Computed values

| compound | symmetry | system | method | remark | result |
|---|---|---|---|---|---|
| Si | Fd-3m | interstitial Ca at the Lomer edge dislocation, Burgers vector 1/2⟨110⟩, line along ⟨110⟩, glide plane (001), core structure: 5/7 ring, one defect per 15.4 Å of line | r2SCAN | this method missed its lab check; the crystal between the cell's cores is strongly sheared | defect–dislocation interaction energy, attraction counted as positive, Fermi energy 0.21 eV above the valence band edge 2.53 eV; defect–dislocation interaction energy, attraction counted as positive, Fermi energy 0.54 eV above the valence band edge 2.71 eV |
| MgSiO3 (amorphous) | - | reaction Si-O + H2 → Si-H + H-O of one molecule with one Si-O bond, at one typical 1.73 Å bond of the attacked SiO4 unit, leaving O shared by 2 Si and 1 Mg, its other bonds at 94° and 158° to this one | r2SCAN+rVV10 | a learned potential made the glass; other bonds change too | ZPE-corrected minus uncorrected reaction energy (both measured from the free gas and the empty glass) 0.27 eV |
| amorphous gallium-zinc oxide (1:1 Ga:Zn) | - | Zn atom (bonded to 4 O; 3.15 Å from the defect) at interstitial H (charge -1; as H on metal; nearest metals Zn at 1.6 Å, Ga at 1.8 Å, Zn at 2.4 Å, Ga at 3.0 Å and Zn at 3.1 Å) | r2SCAN | such values missed their lab check; a learned potential made the glass; usually not the lowest form at this charge | nuclear quadrupole coupling constant C_Q of ⁶⁷Zn 20.8 MHz; ηQ 0.78 |
| an O vacancy holding one H in amorphous In-Sn oxide (In:Sn = 5:1) | - | Fermi level at the conduction band minimum, against ½O2 and ½H2 | HSE06 (relaxed in HSE06) | a learned potential made the glass; not checked against measurements | standard deviation of the formation energy over sites, charge state +1 0.47 eV |
| the reaction Ni(Me-amd)2(g) + 4 (CH3)2NNH2(g) → Ni(s) + 2 C2H2(g) + 12 HCN(g) + 17 H2(g) | - | Me-amd: N,N'-dimethylacetamidinate | optB88-vdW//rev-vdW-DF2 | this method missed its lab check, putting depositions too far uphill | reaction energy (electronic) 22.30 eV; Gibbs free energy change at 200 °C for gaseous reactants and products each at 1 bar 0.45 eV; Gibbs free energy change at 300 °C for gaseous reactants and products each at 1 bar -3.15 eV; Gibbs free energy change at 400 °C for gaseous reactants and products each at 1 bar -6.80 eV |
| ZB GaAs | - | Fe dopant on a Ga site, spin magnetic moments of 5 and 4 μB in charge states 0 and -1, respectively | HISS | - | offset ΔQ of the potential energy curve minima for charge states 0 and -1 1.17 amu^½ Å; largest single-atom relaxation between charge states 0 and -1 0.03 Å |
| rutile TiO2 | P42/mnm | Al on Ti's site next to interstitial H, charge -1, spin 1/2, about C1 symmetry, nucleus: Ti with 6 O at 1.97 to 2.04 Å, with the most spin | PBEsol on HSE06 geometries | hardly checked against measurements for such a metal; the orbital term is left out, and may be large | A_dip(⁴⁷Ti) (A∥ = A_iso + 2A_dip) 6.50 MHz |
| the reaction cyclo[CH2CH2CHCHCH]* → CpH* + H* on Si-terminated Mo5Si3(110) | - | - | r2SCAN+rVV10//rev-vdW-DF2 | not checked against measurements | reaction energy at infinite separation of the adsorbed species -0.39 eV |
| bilayer of GaSe-type In2SSe (Se-In-In-S from the bottom) on GaSe-type In2SSe (S-In-In-Se from the bottom) sliding from AbbA BaaB to AbbA CbbC stacking | - | anion positions in capital letters, lowest atomic plane first | optB86b-vdW | not checked against measurements; sensitive to the choice of valence shells | interlayer binding energy (in AbbA CbbC stacking) 19.05 meV/Å²; activation energy for sliding out of the AbbA CbbC stacking 18.70 meV per unit cell; sliding barrier per area (out of AbbA CbbC stacking) 1.388 meV/Å²; sliding barrier height leaving AbbA BaaB stacking 15.83 meV per unit cell; peak interlayer shear stress (out of AbbA CbbC stacking) 312 MPa |
| β-Si3N4(0001) with 6.0 NH2 and 6.0 NH per nm² | - | band of the N-H stretch of hydrogen-bonded NH bonded to two Si (one mode per cell) at the reacting site after the step N-H* + HfI4 → N-HfI3* + HI, 1.5 nm² cell | PBEsol | such values missed their lab check in r2SCAN+rVV10; the product may have lower forms | harmonic vibrational frequency 2779 cm^-1 |
| rock salt AlN with As on 4.17% of the anion sites | - | supercell of Al48N46As2, σij = 0 for all components | r2SCAN | the same calculation in r2SCAN+rVV10 missed its lab check | relative energy with respect to the wurtzite phase 470.8 meV per formula unit |
| c-BN | - | Ge interstitial migration, path: the lowest for long-range travel, charge 0 | HSE06 | not checked against measurements | lowest principal component of the activation elastic dipole tensor, transition state minus the orientation average of the ground state (positive if the crystal expands) -15.2 eV; middle principal value of the elastic dipole difference between the transition state and the orientational average of the ground state, positive for expansion -1.4 eV; largest principal value of the saddle-point elastic dipole tensor relative to the orientationally averaged ground-state dipole tensor (positive for lattice expansion) 13.3 eV |
| amorphous oxide with a metal composition of In:Ga:Zn = 3:1:1 | - | Zn atom (neighbours O at 1.96, 1.99, 2.04 and 2.43 Å; H at 1.60 Å; nearest metal Ga at 2.91 Å; 1.6 Å from the defect) at an O vacancy holding one H (charge -1; as H on metal; the missing O was bonded to 2 In and 2 Zn; nearest metals Zn at 1.7 Å, Zn at 1.9 Å, In at 2.4 Å, Zn at 2.5 Å and Ga at 3.2 Å) | LAK ΔSCF on r2SCAN geometries | not checked against measurements; a learned potential made the glass; it may ionize in a larger cell; metals trap two of the electrons, and in HSE06 such forms are almost never as stable as charge +1; includes a lasting rearrangement of the glass; without the cell's charged background, about 0.2 eV higher per unit of positive charge | Zn 2p core-level shift (CLS) from the mean Zn binding energy in the pristine film -0.04 eV |
| amorphous oxide with a metal composition of In:Ga:Zn = 10:1:1 | - | O atom (bonded to 3 In; 2.80 Å from the defect) at an O vacancy (charge +2; the missing O was bonded to 3 In and 1 Ga; nearest metals Ga at 2.2 Å, In at 2.3 Å, In at 2.8 Å and Ga at 3.9 Å) | LAK on r2SCAN geometries | such values missed their lab check; a learned potential made the glass; includes a lasting rearrangement of the glass; the sign means little, as η is near 1 | ¹⁷O quadrupolar coupling constant C_Q 2.17 MHz |
| bare hexagonal La2O3(0001) | - | etch step F2(g) → F (on 2 La and 1 O) + F (on 3 La), with the surface's La-O formed (F2 breaking its F-F bond), 1.20 nm² cell | r2SCAN+rVV10 | - | zero-point energy correction to the reaction energy relative to the separated reactants 0.04 eV |
| monolayer MoS2 | - | etch step O3(g) → O (on 1 S) + O2 (near the surface, with no covalent bond to it) (O3 breaking its O-O bond), 1.40 nm² cell | rev-vdW-DF2//r2SCAN+rVV10 | not checked against measurements; a spin crossing wasn't calculated | energy barrier from the adsorbed state 0.56 eV; transition state energy with respect to the separated reactants 0.31 eV; Ea,overall (largest rise from any state to a later one) 0.56 eV |
| Mo | Im-3m | decohesion at a (100) layer of interstitial fluorine atoms, 2.52 F atoms/nm² (1 per 4 primitive surface cells), charge-neutral supercell, cleaved between atomic layers 1.58 Å apart | PBEsol on rescaled r2SCAN geometries | not checked against measurements; may be of another magnetic state | change in relaxed work of separation per F atom (bulk-to-surface segregation energy, negative if embrittling) -5.97 eV; relative change in relaxed cleavage energy compared with the pristine crystal -34.5 %; Griffith work of fracture after relaxation (both fracture surfaces together) 4.64 J/m2 |
| p(2×2)-O on Ir(111) at a quarter monolayer in fcc hollows | - | gain peak (mostly the antisymmetric C-H stretch of CH3 bonded to Pt; the higher in wavenumber of 2 such) in the infrared difference spectrum (after less before, reacting groups only, field normal to the surface, 20 cm-1 line width) of the step Pt(MeCp)Me3 → C9H15Pt* + H* (Pt(MeCp)Me3 dissociates at a C-H bond of the ring's methyl), 1.0 nm² supercell | r2SCAN+rVV10 | not checked against measurements; the product may have lower forms | IR intensity increase ΔI per cell, as one line of the same peak height 17 km/mol |
| amorphous Ga-Zn oxide (Ga:Zn = 1:2) | - | Zn atom (bonded to 4 O; 3.88 Å from the defect) at interstitial H (charge -1; as H on metal; nearest metals Zn at 1.6 Å, Zn at 1.8 Å, Ga at 3.2 Å, Ga at 3.4 Å and Zn at 3.5 Å) | r2SCAN | not checked against measurements; a learned potential made the glass; usually not the lowest form at this charge; includes a lasting rearrangement of the glass; without the cell's charged background, about 0.2 eV higher per unit of positive charge; with the core hole its sign may differ | initial-state Zn 1s core-level shift (CLS) from the mean Zn binding energy in the defect-free film -0.10 eV; initial-state Zn 1s core-level binding energy shift relative to the same atom in the defect-free structure -0.11 eV |
| gaseous W(C2Me2)(CO)5⁺ | - | doublet, cation of: (2-butyne)pentacarbonyltungsten | ωB97X-D3(BJ) | - | charge on the W atom from Hirshfeld population analysis (HPA) 0.18 e; Hirshfeld charge on the 2-butyne ligand 0.18 e; lowest Hirshfeld charge on any carbonyl ligand 0.10 e; most positive carbonyl ligand charge (Hirshfeld) 0.15 e; Hirshfeld spin population on the W atom 0.46; Hirshfeld spin population on the 2-butyne ligand 0.2 |
| Hf0.5Zr0.5O2:Zn (Pca2₁, 3.12% cation-site substitution, 1.56% of O sites vacant for charge balance) | - | (001) film, 0% biaxial strain, Zr16Hf15ZnO63 SQS cell, homogeneous polarization switching with polar and spacer layers interchanged | r2SCAN+rVV10 | - | mean displacement of the anion sublattice relative to the cation sublattice 0.547 Å; Z* of an anion averaged over its travel -1.96 e |
| Si2CN4 | Aea2 | Bi on Si's site | HSE06 | a charge may not be stable; a further charge may be stable; the carriers may be the host's own; this method missed its lab check | lowest charge state that is stable -3 e |
| Al1 P1 | F-43m | tensile loading in the [110] direction, uniaxial stress state | PBEsol | - | tensile stress (true) at 15% extension 13.2 GPa; tensile stress (true) at 17.5% extension 14.3 GPa; tensile stress (true) at 20% extension 14.8 GPa; tensile stress (true) at 22.5% extension 14.6 GPa |
| inverse spinel Zn2SnO4 | P4122 | interstitial P atom | r2SCAN with HSE06 band edges | a lower state may be missing; a charge may not be stable; an unsure finite-size correction; the host's gap may be too narrow | (+3/+1) CTL above the VBM 3.01 eV; (+3/+1) CTL below the CBM 0.26 eV |
| TS1 for Si–N bond cleavage in Si(OH)3–NHSiH3 (silicon nitride cluster model) by OH⁻ in water | - | 6 further explicit waters, etchant at 1 mol/L, associative path; at this point: Si-O forms and 2 H transfers | ωB97M-V/SMD//B3LYP-D4 | - | Wiberg bond index (WBI) for the Si-N bond to the departing group 0.76; IAO partial charge of the central Si 1.82 e; IAO atomic charge on the departing N atom -1.19 e; Wiberg bond order of the Si–O bond being formed 0.31 |
| amorphous indium-zinc oxide (5:1 In:Zn) | - | O atom (bonded to 3 In and 1 Zn; 3.00 Å from the defect) at an O vacancy (charge +2; the missing O was bonded to 1 In and 2 Zn; nearest metals Zn at 2.0 Å, Zn at 2.1 Å, In at 2.3 Å, Zn at 3.2 Å and In at 3.6 Å) | r2SCAN | such values missed their lab check; a learned potential made the glass | ¹⁷O quadrupolar coupling constant C_Q 2.32 MHz; ηQ 0.76 |
| (-111)-oriented monoclinic HfO2 with a hydroxylated surface holding 2.3 terminal OH, 2.3 bridged OH and 2.3 H2O per square nanometre | - | surface Hf atom (bonded to 6 O, and to O of the adsorbate; 2.0 Å below the adsorbate-free surface's top heavy atom) beside adsorbed atomic O, adsorbed at an areal density of 0.76/nm² | PBEsol ΔSCF on r2SCAN+rVV10 geometries | its lab check passed, but had no case like this; less sure for a transition metal in a compound | ΔBE(Hf 4f7/2) vs. the substrate peak 0.06 eV |
| the reaction AlCl2* + NiCl2* → AlCl3* + NiCl* on Al-terminated NiAl(100) | - | - | rev-vdW-DF2 | this method missed its lab check; the saddle has no imaginary mode on a rigid slab; the saddle is only one stage's, and another may be higher; DFT didn't follow the whole path | energy barrier measured from the isolated adsorbed reactants 0.28 eV |
| clean AlN(10-10) slab | - | surface N atom (bonded to 3 Al, and to Hf of the adsorbate; 0.2 Å above the adsorbate-free surface's top heavy atom) beside reacted Hf(NEtMe)4 (split into C9H24HfN3 (on Al and N) and C3H8N (on Al)), adsorbed at an areal density of 0.59/nm² | r2SCAN ΔSCF on r2SCAN+rVV10 geometries | its lab check passed, but had no case like this; other products may be lower | N 1s binding energy (referenced to the vacuum level of the adsorbate-free surface, calibrated to one measured line) 401.19 eV; ΔBE(N 1s) vs. the substrate peak 0.08 eV; initial-state N 1s chemical shift referenced to the substrate signal 0.37 eV; final-state component of the N 1s CLS (referenced to the substrate line) -0.29 eV |
| CHCHC on Si/Ti-terminated Ti5Si3(0001) | - | - | RPBE//rev-vdW-DF2 | the same calculation in rev-vdW-DF2 missed its lab check; the program warned about an electronic state | ΔEf [CH4(g)/H2(g) reference] 3.20 eV |
| interstitial Hf in amorphous Ru80P20 | - | geometry-optimized from the largest cavities, site average | r2SCAN | not checked against measurements; a learned potential made the glass; other atoms move most in some hops | E_sol at the TS of the minimum-barrier hop (vs. bulk Hf) 0.99 eV |
| BeO, layered hexagonal, buckling suppressed by constraint, Mg dopant on 41.7% of cation sites | - | stress-free, Be28Mg20O48 SQS supercell, one configuration | HSE06 on r2SCAN+rVV10 geometries | not checked against measurements | relative energy with respect to the wurtzite phase 164.1 meV per formula unit |